{"formula": "shorted FeCAP made of (001)-oriented Pca21 Hf0.5Zr0.5O2 and (111)-oriented, titanium-terminated TiN electrodes", "case": "8 cation planes thick, ordered alloy, rock-salt TiN strained to fit the film, abrupt single-domain model, polarization counted from cubic fluorite, with W in place of all the outermost cations and 1 O added for each outermost cation at its top interface, polarized toward the top interface, at the interface that the polarization points away from", "xc": "r2SCAN+rVV10", "remark": "not checked against measurements", "distance from the film's outermost cations to the electrode's first plane [Å]": 2.81, "buckling of the electrode's first plane [Å]": 0.14, "Bader charge of the nearer half of the electrode [e/nm²]": 6.26, "mean Bader charge of the film's outermost O [e]": -1.40, "greatest height of the film's O beyond its outermost cations [Å]": 1.71}